DFT results

formula  symmetry  case  theory  remark  result  experimental value
Cd3Be4S6Se  R3m, No. 160  -  DFT-PBEsol  -  calculated band gap 1.81 eV  -
AgTlSnCl6  P312, No. 149  -  optB88-vdW  -  elastic constant C33 16.92 GPa; elastic constant C44 7.74 GPa; highest zone-centre vibration of the computed cell 257.2 cm⁻¹; Poisson's ratio (Hill average) 0.395; longitudinal speed of sound in a polycrystal 2.491 km/s; transverse speed of sound in a polycrystal 1.038 km/s  -
ordered Ba0.5Sr1.5Zn  P4mm, No. 99  -  DFT-PBEsol  -  elastic constant C33 30.86 GPa; elastic constant C44 12.61 GPa; Drude plasma energy (mean over directions) 3.286 eV; Drude plasma energy (in the basal plane) 3.541 eV; Drude plasma energy (along c) 2.705 eV; resistivity times mean free path, ρλ (mean over directions) 20.19 10⁻¹⁶ Ω m²  -
CrB4  Immm  -1.6% biaxial strain in the (001) plane  DFT (LDA)  -  density of states within about 0.2 eV of the Fermi level 0.092 states/eV per atom  -
ZrNiAs  P6_3/mmc, No. 194  -  DFT-PBEsol  -  density of states within about 0.2 eV of the Fermi level 0.652 states/eV per atom; shear modulus (Hill average) 80.36 GPa; Young's modulus (Hill average) 207.7 GPa; elastic constant C11 310.9 GPa; elastic constant C12 163.9 GPa; elastic constant C13 99.78 GPa  -
In3Al3Sb2As4  P3m1, No. 156  at p = 2 GPa  hybrid DFT (HSE06)  without LO-TO splitting  top optical phonon 384 cm⁻¹  -
LaTa2Ge2  I4/mmm  -  DFT-PBEsol  -  resistivity at 300 K 15.3 μΩ cm  -
CsO  Immm, No. 71  -  rSCAN  -  mean electron mass 0.57 electron masses  -
orthorhombic Cu2ZnSiS4  -  at p = 2.5 GPa  r2SCAN+D3(BJ)-ATM  -  mean electronic relative permittivity 6.737; long-wavelength refractive index (mean over directions) 2.595  -
HfCuNi3Zn  R3m, No. 160  -  N12  -  energy of formation -0.35 eV per atom  -
La2HfZrO7  Cm, No. 8  -  DFT-PBEsol  -  calculated band gap 4.09 eV  -
AuSiAs  R3m  -3% uniaxial strain along [11-20]  PET-OMAD-S (machine-learned potential)  -  energy relative to the unstrained cell 5.299 meV/atom; uniaxial stress, positive in tension -2.540 GPa  -
Pt3Rh  Pm-3m, No. 221  -  DFT (LDA)  -  volume 14.4 Å³ per atom  -
Cd2SnS2Te  P3m1, No. 156  at the lattice parameters of Cd2ZnS2Te  vdW-DF-cx  -  calculated band gap 0.16 eV  -
CoIrGe2  Pmc2_1, No. 26  -  DFT-PBEsol  -  lowest optical phonon at the zone centre (negative if imaginary) 95.72 cm⁻¹  -
YIn2Al  P4/mmm  -  vdW-DF2  -  shear modulus (Hill average) 20.48 GPa; Young's modulus (Hill average) 53.18 GPa; elastic constant C11 71.05 GPa; elastic constant C12 29.02 GPa; elastic constant C13 31.51 GPa; elastic constant C33 68.85 GPa  -
Sr2Se3  I4_1md, No. 109  -  DFT-PBEsol  -  volume 27.0 Å³ per atom  -
GeSi5  I-4m2  -3% uniaxial strain along [110]  TASK  -  calculated band gap 0.53 eV  -
Pd5Mg  P-62m, No. 189  at the lattice parameters of Pd5Zn  DFT (r2SCAN)  -  resistivity at 300 K 18.8 μΩ cm  -
Mg6SeS5  P-62m, No. 189  -  DFT-PBEsol  -  longitudinal speed of sound in a polycrystal 6.691 km/s; transverse speed of sound in a polycrystal 3.835 km/s; elastic Debye temperature 484.4 K  -
TiPdCuIn  F-43m, No. 216  -  DFT (r2SCAN)  -  density 8.795 g/cm³; mean distance to the nearest neighbour 2.732 Å; lattice constant a 6.310 Å; mean distance from the Pd site to its 8 nearest neighbours 2.732 Å  -
TiNbCN  I-4m2, No. 119  -  vdW-DF3-opt1  -  volume 10.3 Å³ per atom  -
V3Re  Cmmm, No. 65  -  DFT-PBEsol  -  calculated band gap 0.00 eV  V3Re (A15, Pm-3n): band gap 0 eV (a metal, no gap)
VPd2Pt  P4/mmm, No. 123  -  DFT-PBEsol  -  volume 14.2 Å³ per atom  -